According to optB88-vdW, AuNbTa₄ (Amm2) (remark: doubtful: it includes the strain energy of another functional's geometry) has a Nb₅Au–Ta₅Au mixing energy (Cmmm endmembers as reference) of -6.648 meV per atom.